Within r2SCAN meta-GGA, Zn2AuInO4 (R3m, no. 160) (temperature: 300, doping: 20) is found to have an n-type Fermi surface complexity factor Nv*K* at 10²⁰ cm⁻³ and 300 K of 0.8, a ratio of the maximum n-type power factor along the best axis to the worst-axis power factor at the same carrier concentration and 300 K of 1.4, a Nv*K* for holes (p = 10²⁰ cm⁻³, T = 300 K) of 11.8, a ratio of the maximum p-type power factor along the best axis to the worst-axis power factor at the same carrier concentration and 300 K of 1000 and a two-signed Seebeck coefficient at 300 K of 0.0 μV/K.